ZnTe, Ge migration by the interstitial mechanism, zinc-blende, charge +2 | RPA+ on r²SCAN's orbitals (remark: this method missed its lab check) | migration barrier in all three dimensions: 1.32 eV
SnZnAg$_2$Te$_2$S$_2$ (No. 42), (001) slab, terminated by 2 Te, with Sn beneath | r²SCAN+rVV10 | work function: 4.75 eV
TiHfS$_4$ (No. 12), (100) slab, terminated by 2 S, with HfTi beneath, from the bulk band edges | r²SCAN+rVV10 | E$_{vac}$ − E$_{CBM}$: 5.82 eV
V$_{0.25}$Cr$_{0.75}$O$_2$ (No. 51), random alloy | r²SCAN+U (remark: The cell didn't keep the structure that is given, since the atoms of one kind of site moved 0.10 Å together, so its values are those of a distorted form) | average length of the vanadium–oxygen bonds in this structure: 1.88 Å | average length of the chromium–oxygen bonds in this structure: 1.92 Å
C$_{12}$H$_{16}$CaK$_2$N$_{12}$O$_{16}$ (No. 12), substitutional silicon on the nitrogen site (Si$_\text{N}$), 8j site at (0.1, 0.27, 0.59), in equilibrium with the host's decomposition products | r²SCAN+rVV10 with HSE06 band edges (remark: further charges may be stable) | defect formation energy of the +2 charge state for E$_F$ at the valence band edge: 4.43 eV | defect formation energy of the +1 charge state for E$_F$ at the valence band edge: 5.66 eV | defect formation energy of the 0 charge state for E$_F$ at the valence band edge: 9.20 eV | defect formation energy of the -1 charge state for E$_F$ at the valence band edge: 12.94 eV
Cu2Cd0.917Mg0.083SiSe4 (Pmn21), random alloy | hybrid DFT (HSE06) | calculated electronic band gap E$_g$ with SOC included: 1.59 eV | calculated band gap bowing parameter: 0.09 eV
PdGdSb (No. 186), (10$\bar{1}$0) slab, terminated by a half-occupied layer of Gd, with PdSb beneath | DFT (r2SCAN) | work function: 2.28 eV
monoclinic HfO$_2$ (No. 14), fluorine–niobium defect pair (F$_\text{i}$–Nb$_\text{Hf}$) | hybrid DFT (HSE06) (remark: Nb_Hf–F_i can rearrange into a lower defect) | (0/+) thermodynamic transition level above the valence band edge: 1.01 eV | (0/+) thermodynamic transition level below the conduction band edge: 4.68 eV | (−/0) thermodynamic transition level above the valence band edge: 3.95 eV | (−/0) thermodynamic transition level below the conduction band edge: 1.74 eV | (2−/−) thermodynamic transition level above the valence band edge: 4.66 eV | (2−/−) thermodynamic transition level below the conduction band edge: 1.03 eV
AlGaInSb$_3$ (No. 44), substitutional silicon on the aluminum site (Si$_\text{Al}$), optimal growth conditions for forming the defect | r²SCAN+rVV10 with HSE06 band edges | defect formation energy of the +1 charge state for E$_F$ at the valence band edge: 0.35 eV | defect formation energy of the 0 charge state for E$_F$ at the valence band edge: 1.29 eV | defect formation energy of the -1 charge state for E$_F$ at the valence band edge: 2.44 eV
MgNi2O4 (I41/a), (101) surface, ending in 2 O over 3 Ni, from the bulk band edges | hybrid DFT (HSE06) | E$_{vac}$ − E$_{CBM}$: 5.57 eV
Ru$_3$Mo (No. 194), (10$\bar{1}$1) slab, terminated by 2 Ru, with MoRu beneath | DFT (r2SCAN) | scalar surface stress ½ Tr f (positive if tensile): 3.4 N/m
cubic Laves phase Zn$_2$Hf, (110) slab, HfZn-terminated, with Zn beneath | DFT (r2SCAN) | work function: 3.98 eV
TmNaS$_2$ (No. 166), (10$\bar{1}$1) slab, terminated by a half-occupied layer of Na, with S beneath, from the bulk band edges | hybrid DFT (HSE06) (remark: 4f levels left out) | E$_{vac}$ − E$_{CBM}$: 2.45 eV
AlZn$_2$AgTe$_4$ (No. 121), neutral zinc monovacancy (V$_\text{Zn}$), zinc chemical potential at its upper limit | r²SCAN+rVV10 | formation energy before relaxation: 2.58 eV | Δμ$_{tot}$: 0.0 μB
GaAs, substitutional molybdenum on the gallium site (Mo$_\text{Ga}$) | r²SCAN with HSE06 band edges | (0/+) thermodynamic transition level above the valence band edge: 0.86 eV | (0/+) thermodynamic transition level below the conduction band edge: 0.49 eV | (−/0) thermodynamic transition level above the valence band edge: 1.11 eV | (−/0) thermodynamic transition level below the conduction band edge: 0.24 eV; vs expt.: GaAs (F-43m): defect level below the conduction band 0.806 eV (for Mo, acceptor, substitutional, Ga site uncertain, luminescence)
Y$_3$LaO$_6$ (No. 5), hydrogen at an interstitial site (H$_\text{i}$), optimal growth conditions for forming the defect | r²SCAN with HSE06 band edges (remark: further charges may be stable) | defect formation energy at mid-gap: 0.63 eV